{"formula": "Sr3Si6N2O12", "sg": "P-3", "xc": "MACE-MPA-0+D3(BJ) (machine-learned potential)", "atomic volume [Å³ per atom]": 12.9}
{"formula": "GeLu₂TiO₆", "sg": "R3", "xc": "LDA", "density [g/cm³]": 7.653, "average nearest-neighbor distance [Å]": 1.979, "unit-cell parameter a [Å]": 5.332, "lattice constant c [Å]": 14.97, "mean nearest-neighbour (NN) distance of lutetium for a coordination number of 6 [Å]": 2.195}
{"formula": "ordered ZnS₀.₅Se₀.₅", "sg": "P4̄m2", "case": "-0.8% biaxial strain in the (001) plane", "xc": "HSE06@PBE", "calculated maximum gap around the Fermi energy [eV]": 2.738, "calculated electronic gap between occupied and empty levels [eV]": 2.738}
{"formula": "HfNbC2", "sg": "Pmmn", "case": "(010) surface, 4.6 Å film", "xc": "GGA-PBE", "work function Φ [eV]": 3.26}
{"formula": "Sn₂SiGe₃N₈", "sg": "Pm", "xc": "GGA-PBEsol", "mean nearest-neighbour (NN) distance of silicon for a coordination number of 4 [Å]": 1.774, "mean nearest-neighbour (NN) distance of tin for a coordination number of 4 [Å]": 2.019}
{"formula": "1T-SnSSe", "case": "two-dimensional (2D) nanosheet, number of layers: 4", "xc": "HSE06@PBE", "remark": "doubtful", "E_vac − E_CBM [eV]": 4.84}
{"formula": "ordered CoSi₀.₇₅Ge₀.₂₅", "sg": "Im3̄m", "xc": "GGA-PBEsol", "magnetic moment [μB per atom]": 0.27}
{"formula": "Ga3AlIn2N6", "sg": "P31m", "case": "(10-10) surface, 4.9 Å film", "xc": "r²SCAN", "E_vac − E_CBM [eV]": 4.22}